HSE06 run on zinc-blende Si₀.₅Ge₀.₅, B_Ge–V_Si complex, chemically ordered alloy, most stable configuration at every charge state (remark: not checked against measurements) finished: defect relaxation volume for q = 0 = -23.1 Å3, biaxial strain coefficient of the defect formation energy ((001) plane, tensile positive), lowest value over all orientations, charge state 0 = 126 meV/%, biaxial strain coefficient of the defect formation energy ((001) plane, tensile positive), highest value over all orientations, charge state 0 = 223 meV/%, minimum ∂E_form/∂ε over orientations, uniaxial tension along [110] with lateral relaxation, charge state 0 = 20 meV/%, dE_f/dε for uniaxial stress ∥ [110] (ε > 0 in tension, q = 0, max. over orientations) = 194 meV/%